We ran scalar-relativistic r²SCAN on an isolated pair of neutral Zr and Tl atoms (lowest electronic state found, spin-unrestricted) and found that its number of excess majority-spin electrons at a distance of 0.8 Å is 3, its number of excess majority-spin electrons at a distance of 0.9 Å is 3, its number of excess majority-spin electrons at a distance of 1 Å is 3, its number of excess majority-spin electrons at a distance of 1.1 Å is 3, its number of excess majority-spin electrons at a distance of 1.2 Å is 3 and its number of excess majority-spin electrons at a distance of 1.3 Å is 5. When an isolated pair of neutral Rb and Y atoms (lowest electronic state found, spin-unrestricted) is calculated with scalar-relativistic r²SCAN, the number of excess majority-spin electrons at a distance of 3.25 Å is 2. We ran scalar-relativistic r²SCAN on an isolated Y⁰–Te⁰ atom pair (lowest electronic state found, spin-unrestricted) (remark: spin-contaminated, so the true ground state's may differ) and found that its number of excess majority-spin electrons at a distance of 1.5 Å is 1. When an isolated He⁰–As⁰ atom pair (lowest electronic state found, spin-unrestricted) is calculated with scalar-relativistic r²SCAN, the number of excess majority-spin electrons at a distance of 0.07 Å is 1, the number of excess majority-spin electrons at a distance of 0.1 Å is 1, the number of excess majority-spin electrons at a distance of 0.125 Å is 1, the number of excess majority-spin electrons at a distance of 0.15 Å is 1, the number of excess majority-spin electrons at a distance of 0.2 Å is 1 and the number of excess majority-spin electrons at a distance of 0.25 Å is 1. We ran scalar-relativistic r²SCAN on an isolated atom of oxygen (lowest spin-unrestricted state found) and found that its net number of unpaired spins is 2 and its highest occupied orbital energy is -7.90 eV. When an isolated Si⁰–Bi⁰ atom pair (lowest electronic state found, spin-unrestricted) is calculated with scalar-relativistic r²SCAN, the number of excess majority-spin electrons at a distance of 1.2 Å is 1, the number of excess majority-spin electrons at a distance of 1.3 Å is 1, the number of excess majority-spin electrons at a distance of 1.4 Å is 1, the number of excess majority-spin electrons at a distance of 1.5 Å is 1, the number of excess majority-spin electrons at a distance of 1.6 Å is 1 and the number of excess majority-spin electrons at a distance of 1.8 Å is 1. When an isolated Br⁰–Pt⁰ atom pair (lowest electronic state found, spin-unrestricted) is calculated with scalar-relativistic r²SCAN, the number of excess majority-spin electrons at a distance of 0.8 Å is 1, the number of excess majority-spin electrons at a distance of 0.9 Å is 1, the number of excess majority-spin electrons at a distance of 1 Å is 1, the number of excess majority-spin electrons at a distance of 1.1 Å is 1, the number of excess majority-spin electrons at a distance of 1.2 Å is 1 and the number of excess majority-spin electrons at a distance of 1.3 Å is 1. When an isolated K⁰–Ge⁰ atom pair (lowest electronic state found, spin-unrestricted) is calculated with scalar-relativistic r²SCAN, the number of excess majority-spin electrons at a distance of 0.2 Å is 3, the number of excess majority-spin electrons at a distance of 0.25 Å is 3, the number of excess majority-spin electrons at a distance of 0.3 Å is 3, the number of excess majority-spin electrons at a distance of 0.35 Å is 1, the number of excess majority-spin electrons at a distance of 0.4 Å is 1 and the number of excess majority-spin electrons at a distance of 0.45 Å is 3. When an isolated pair of neutral Li and Cu atoms (lowest electronic state found, spin-unrestricted) is calculated with scalar-relativistic CCSD(T) (remark: unlike r2SCAN's), the number of excess majority-spin electrons at a distance of 0.25 Å is 0.00, the number of excess majority-spin electrons at a distance of 0.3 Å is 0.00, the number of excess majority-spin electrons at a distance of 0.35 Å is 0.00, the number of excess majority-spin electrons at a distance of 0.4 Å is 0.00, the number of excess majority-spin electrons at a distance of 0.45 Å is 0.00 and the number of excess majority-spin electrons at a distance of 0.5 Å is 0.00. We ran scalar-relativistic CCSD(T) on an isolated Rh⁰–In⁰ atom pair (lowest electronic state found, spin-unrestricted) (remark: unlike r2SCAN's) and found that its number of excess majority-spin electrons at a distance of 1 Å is 0.00 and its number of excess majority-spin electrons at a distance of 1.2 Å is 0.00. We ran scalar-relativistic ωB97M-V on an isolated Be⁰–V⁰ atom pair (lowest electronic state found, spin-unrestricted) (remark: unlike r2SCAN's) and found that its number of excess majority-spin electrons at a distance of 1.3 Å is 1 and its number of excess majority-spin electrons at a distance of 1.5 Å is 3. We ran scalar-relativistic LDA on an isolated Si⁰–Ni⁰ atom pair (lowest electronic state found, spin-unrestricted) (remark: unlike r2SCAN's) and found that its number of excess majority-spin electrons at a distance of 1.3 Å is 0.00.